compound	space group	system	functional	remark	energy of formation [eV/atom]	expt.
PbSn	Pm-3m	-	PET-OMAD-S (machine-learned potential)	-	0.0	-
Al3V3P8	R3	-	GGA-PBEsol	-	-0.1	-
Pb2Hg2SSe3	Pm	-	PBE+SOC	doubtful: it includes the strain energy of another functional's geometry	-0.3	-
K2Zn6O7	P4_2/mnm	-	GGA-PBEsol	-	-1.5	-
ordered In0.5Al1.5O3	R3	-	DFT-LDA	-	-3.0	-
Sn2GeSeTe2	P-3m1	-	GGA-PBE	-	-0.3	-
NiAs-type molybdenum mononitride	P6_3/mmc	-	optB88-vdW	-	-0.8	MoN (phase not stated): formation enthalpy = -17 kcal/mol, or -0.369 eV/atom
ZrWMo2N4	P-3m1	-	GGA-PBEsol	doubtful: it includes the strain energy of another functional's geometry	-0.8	-
Ag2TaNbO6	R3	-	r2SCAN+rVV10	doubtful: it includes the strain energy of another functional's geometry	-2.2	-
Mg4ReN4	P-43m	-	MACE-MPA-0 (machine-learned potential)	-	-0.1	-
TaWSe4	-	two-dimensional crystal	GGA-PBEsol	-	-0.7	-
Sr2ZrTiO6	Amm2	-	GGA-PBEsol	-	-3.3	-
PbSi3Ge4	Pm	-	GGA-PBEsol	doubtful: it includes the strain energy of another functional's geometry	0.2	-
MoSeTe	-	sheet	r²SCAN	-	-0.3	-
κ-carbide Fe3AlC	-	-	DFT-LDA	doubtful: it includes the strain energy of another functional's geometry	-0.3	-
AlB5N6	P3m1	-	MACE-MPA-0 (machine-learned potential)	-	-1.0	-
GeSi4C4Sn	Imm2	-	PBE+D3(BJ)	doubtful: it includes the strain energy of another functional's geometry	0.0	-
NiPd5Ge2Si	Pm	-	GGA-PBEsol	doubtful: it includes the strain energy of another functional's geometry	-0.5	-
TiCoNiSi6	Imm2	-	GGA-PBE	doubtful: it includes the strain energy of another functional's geometry	-0.3	-
ordered Si0.75Ge0.25O2	P4/mmm	-	MACE-MPA-0 (machine-learned potential)	-	-1.7	-
TaNbP2	P-6m2	-	GGA-PBEsol	-	-1.1	-
Na5SrCaP3	I-4m2	-	GGA-PBEsol	doubtful: it includes the strain energy of another functional's geometry	-0.5	-
GaBAsP	R3m	-	r²SCAN	doubtful: it includes the strain energy of another functional's geometry	-0.2	-
YScBN3	Imm2	-	r²SCAN	-	-1.0	-
MoCoSi	P-62m	-	DFT-LDA	doubtful: it includes the strain energy of another functional's geometry	-0.5	-
ordered In0.5Al0.5N	C2/m	-	DFT-LDA	doubtful: it includes the strain energy of another functional's geometry	-0.6	-
Cr3NiPb4	P-3m1	-	r²SCAN	-	0.3	-
Pb3Si	P3m1	-	r²SCAN	-	0.4	-
Sr3Zr2O7	I4/mmm	-	SevenNet-l3i5 (machine-learned potential)	-	-3.1	-
HfSnGe2O8	Cmm2	-	LAK	-	-2.4	-
HgZn4S4Se	R3m	-	MACE-MPA-0 (machine-learned potential)	-	-0.6	-
Y2Ge2O5	P-3m1	-	GGA-PBE	doubtful: it includes the strain energy of another functional's geometry	-2.1	-